With r²SCAN, we obtain for Cd diffusion by exchange with a vacancy in titanium carbide (TiC) (Fm-3m) (on C's site, paired with a vacancy of C) (remark: this method missed its lab check) a diffusion activation energy at constant vacancy concentration of 3.07 eV. With RPBE on r²SCAN geometries, we obtain for K diffusion by exchange with a vacancy in zirconium nitride (ZrN) (Fm-3m) (on Zr's site, paired with a vacancy of Zr) (remark: the same calculation in r2SCAN missed its lab check) a diffusion activation energy at constant vacancy concentration of 3.88 eV. Calculations on Ag diffusion by exchange with a vacancy in ScAl (Pm-3m) (on Al's site, paired with a vacancy of Al) with RPBE on r²SCAN geometries (remark: the same calculation in r2SCAN missed its lab check; the whole cell distorts, so it may depend on the cell's size; an upper bound) yield a diffusion activation energy at constant vacancy concentration of 2.40 eV. With RPBE on r²SCAN geometries, we obtain for Li diffusion by exchange with a vacancy in IrAl (Pm-3m) (on Ir's site, paired with a vacancy of Ir) (remark: the same calculation in r2SCAN missed its lab check; may not be converged with the cell's size; an upper bound) a diffusion activation energy at constant vacancy concentration of 4.36 eV. With optB86b-vdW on r²SCAN geometries, we obtain for Sc diffusion by exchange with a vacancy in OsAl (Pm-3m) (starting from Sc on Os's site and a vacancy of Os, whose lowest pair has Sc moved to Al's site) (remark: the same calculation in r2SCAN missed its lab check; an upper bound) a diffusion activation energy at constant vacancy concentration of 2.62 eV. With RPBE on r²SCAN geometries, we obtain for Na diffusion by exchange with a vacancy in niobium nitride (NbN) (P-6m2) (on Nb's site, paired with a vacancy of Nb) (remark: the same calculation in r2SCAN missed its lab check; a structure wasn't relaxed in its final electronic state) a diffusion activation energy at constant vacancy concentration of 1.97 eV. With r²SCAN, we obtain for Be diffusion by exchange with a vacancy in tantalum disilicide (TaSi2) (P6222) (on Si's site, paired with a vacancy of Si) (remark: this method missed its lab check) a diffusion activation energy at constant vacancy concentration of 1.03 eV. Calculations on vanadium diffusion by exchange with a vacancy in tungsten disilicide (WSi2) (I4/mmm) (on W's site, paired with a vacancy of W) with r²SCAN (remark: this method missed its lab check; may not be converged with the cell's size; an upper bound) yield a diffusion activation energy at constant vacancy concentration of 7.04 eV. Calculations on Os diffusion by exchange with a vacancy in nickel monoaluminide (NiAl) (Pm-3m) (starting from Os on Al's site and a vacancy of Al, whose lowest pair has Os moved to Ni's site) with r²SCAN (remark: this method missed its lab check; a lower, disordered structure isn't counted; an upper bound) yield a diffusion activation energy at constant vacancy concentration of 1.88 eV. Calculations on Fe diffusion by exchange with a vacancy in tantalum nitride (TaN) (P-6m2) (on Ta's site, paired with a vacancy of Ta) with PBEsol on r²SCAN geometries (remark: the same calculation in r2SCAN missed its lab check) yield a diffusion activation energy at constant vacancy concentration of 2.86 eV. With optB86b-vdW on r²SCAN geometries, we obtain for K diffusion by exchange with a vacancy in cobalt disilicide (CoSi2) (Fm-3m) (on Si's site, paired with a vacancy of Si) (remark: the same calculation in r2SCAN missed its lab check; an upper bound) a diffusion activation energy at constant vacancy concentration of -0.35 eV. With PBEsol on r²SCAN geometries, we obtain for Ag diffusion by exchange with a vacancy in dinickel silicide (Ni2Si) (Pnma) (on Ni's site, paired with a vacancy of Ni, axes b < a < c) (remark: the same calculation in r2SCAN missed its lab check) a diffusion activation energy at constant vacancy concentration of 1.08 eV. With optB86b-vdW on r²SCAN geometries, we obtain for Ir migration by the vacancy mechanism in RhSi (Pnma) (on Rh's site, paired with a vacancy of Rh, axes b < a < c) (remark: the same calculation in r2SCAN missed its lab check) a diffusion activation energy at constant vacancy concentration of 2.71 eV. Calculations on Os migration by the vacancy mechanism in HfB2 (P6/mmm) (on Hf's site, paired with a vacancy of Hf) with optB86b-vdW on r²SCAN geometries (remark: the same calculation in r2SCAN missed its lab check; may not be converged with the cell's size; an upper bound) yield a diffusion activation energy at constant vacancy concentration of 4.74 eV. With PBEsol on r²SCAN geometries, we obtain for Rh diffusion by exchange with a vacancy in iridium monosilicide (IrSi) (Pnma) (starting from Rh on Si's site and a vacancy of Si, whose lowest pair has Rh moved to Ir's site, axes b < a < c) (remark: the same calculation in r2SCAN missed its lab check; an upper bound) a diffusion activation energy at constant vacancy concentration of 0.34 eV. Calculations on Ir diffusion by exchange with a vacancy in molybdenum mononitride (MoN) (Pnma) (on Mo's site, paired with a vacancy of Mo, axes b < c < a) with RPBE on r²SCAN geometries (remark: the same calculation in r2SCAN missed its lab check; the perfect host can distort, which makes this less sure) yield a diffusion activation energy at constant vacancy concentration of 2.17 eV. With optB86b-vdW on r²SCAN geometries, we obtain for Pt diffusion by exchange with a vacancy in ditantalum nitride (Ta2N) (P-31m) (on Ta's site, paired with a vacancy of Ta) (remark: the same calculation in r2SCAN missed its lab check) a diffusion activation energy at constant vacancy concentration of 3.02 eV. With RPBE on r²SCAN geometries, we obtain for Cd diffusion by exchange with a vacancy in hafnium nitride (HfN) (Fm-3m) (on N's site, paired with a vacancy of N) (remark: the same calculation in r2SCAN missed its lab check) a diffusion activation energy at constant vacancy concentration of 2.65 eV. With optB86b-vdW on r²SCAN geometries, we obtain for Rh diffusion by exchange with a vacancy in dimolybdenum carbide (Mo2C) (Pbcn) (on Mo's site, paired with a vacancy of Mo, axes a < c < b) (remark: the same calculation in r2SCAN missed its lab check) a diffusion activation energy at constant vacancy concentration of 2.37 eV. With RPBE on r²SCAN geometries, we obtain for Zr diffusion by exchange with a vacancy in Ni2Al3 (P-3m1) (on Al's site, paired with a vacancy of Al) (remark: the same calculation in r2SCAN missed its lab check; an upper bound) a diffusion activation energy at constant vacancy concentration of 0.52 eV. Calculations on Nb migration by the vacancy mechanism in RuSi (Pm-3m) (on Ru's site, paired with a vacancy of Ru) with RPBE on r²SCAN geometries (remark: the same calculation in r2SCAN missed its lab check; may not be converged with the cell's size; an upper bound) yield a diffusion activation energy at constant vacancy concentration of 3.08 eV. With optB86b-vdW on r²SCAN geometries, we obtain for Rh migration by the vacancy mechanism in HfC (Fm-3m) (on C's site, paired with a vacancy of C) (remark: the same calculation in r2SCAN missed its lab check) a diffusion activation energy at constant vacancy concentration of 2.87 eV. With RPBE on r²SCAN geometries, we obtain for Ga diffusion by exchange with a vacancy in ruthenium aluminide (RuAl) (Pm-3m) (on Al's site, paired with a vacancy of Al) (remark: the same calculation in r2SCAN missed its lab check; a structure wasn't relaxed in its final electronic state; an upper bound; the vacancy wasn't relaxed in its final electronic state) a diffusion activation energy at constant vacancy concentration of 2.81 eV.